* Fe$_2$Ir (100) (C2/m, monoclinic), 8.3 Å slab: HSE net spin moment 2.50 μB per atom
* ErAu$_2$In (110) (Fm$\bar{3}$m, cubic), 4.9 Å slab: GGA-PBEsol net spin moment 0.61 μB per atom
* Cu$_4$MnSe$_4$ (001) (I$\bar{4}$2m, tetragonal), 22.2 Å slab: GGA-PBEsol net spin moment 0.33 μB per atom
* IrF4 (Fdd2), (100) surface, 9.4 Å film: HISS net spin moment 0.40 μB per atom
* CrTi$_2$TaN$_4$ (P2/m, monoclinic): HSE net spin moment 0.27 μB per atom
* Ni4CuAg2 (Cmcm): GGA-PBEsol net spin moment 0.30 μB per atom
* TaTi$_2$O$_6$ (P4$_2$/mnm, tetragonal): HSEsol net spin moment 0.11 μB per atom
* CrTeBr (P$\bar{1}$, triclinic): r²SCAN+rVV10 net spin moment 1.00 μB per atom
* CsGdSe$_2$ (R$\bar{3}$m, rhombohedral): HSE net spin moment 1.75 μB per atom
* PuOF (100) (P4/nmm, tetragonal), 3.9 Å slab: r²SCAN net spin moment 1.67 μB per atom
* IrRhZnSn, film with its surfaces parallel to the (110) planes, thickness ≈ 9 Å, Co substituted for the outermost Ir: r²SCAN net spin moment 0.16 μB per atom
* TiMnO$_4$ (100) (I$\bar{4}$m2, tetragonal), 3.7 Å slab: HSE net spin moment 0.50 μB per atom
* Pb$_2$RuBiO$_6$ (001) (P2$_1$/c, monoclinic), 16.6 Å slab: HSE (remark: not the ground state) net spin moment 0.30 μB per atom
* Y$_6$Ru$_5$Ag, film with its surfaces parallel to the (001) planes, roughly 7 Å in thickness, a {110} face of the cubic parent, outermost ruthenium substituted with iron: HSE net spin moment 0.69 μB per atom
* Sc$_3$Mn$_2$IrSn$_2$Ge (Pm, monoclinic): r²SCAN net spin moment 0.83 μB per atom
* BaMn$_2$PAs (I4mm, tetragonal): HSE net spin moment 1.42 μB per atom